Simulation summary

| Compound | Space group | Functional | Remark | Mixing energy relative to ZrRu and AlRu in the Pm-3m structure [meV/atom] |
|---|---|---|---|---|
| ZrAl2Ru3 | P-3m1 | DFT-PBEsol | doubtful | -17.96 |